Simulation summary

C₁₈H₁₅NO₃ (No. 2) by r²SCAN+rVV10 => electron band mass 2.90 m_e
Bi₂GaS₄Cl (No. 12) by r²SCAN+rVV10 => electron band mass 0.34 m_e
Cs₂Sb₂OF₁₀ (No. 13) by DFT-r2SCAN => electron band mass 0.91 m_e
La₂Pr₂O₄Se₃ (No. 38) by DFT-r2SCAN => electron band mass 0.28 m_e
Tl2Ni3S4 (Fmmm) by DFT-r2SCAN => electron band mass 0.63 m_e
K₂Co₂PdO₆ (No. 12) by r²SCAN+U => electron band mass 3.10 m_e
Ba₃SmRhO₆ (No. 167) by DFT-r2SCAN => electron band mass 2.30 m_e
NaAgUSe3 (Cmcm) by r²SCAN+rVV10 => electron band mass 10.00 m_e
Cs₃Y₂USe₆ (No. 12) by r²SCAN+rVV10 => electron band mass 0.50 m_e
Ba5(PO4)3F (P63/m) by DFT-r2SCAN => electron band mass 0.53 m_e
Cs₃ScNp₂S₆ (No. 12) by r²SCAN+rVV10 => electron band mass 0.54 m_e
ordered Sr₀.₅Ca₀.₅RuO₄ (No. 164) by DFT-r2SCAN => electron band mass 6.60 m_e
Fr₂ScInF₆ (No. 225) by DFT-r2SCAN => electron band mass 0.84 m_e
K₃PmCl₆ (No. 14) by r²SCAN+rVV10 => electron band mass 23.00 m_e
UH₂Cl₂ (No. 166) by r²SCAN+rVV10 => electron band mass 4.80 m_e
Ba₃In₂As₄ (No. 12) by r²SCAN+rVV10 => electron band mass 0.34 m_e